First-principles data

Crystal  Symmetry  Theory  Extinction ratio of the wire-grid polariser at a wavelength of 248 nm [dB]  Wire-grid polarizer transmittance at 248 nm [%]
Hf-Pt-Cu compound Hf₂PtCu  Fm3̄m, no. 225  Meep, on r2SCAN  36.5  43
Pt3CuZn4  I4/mmm  Meep, on r2SCAN  26.9  44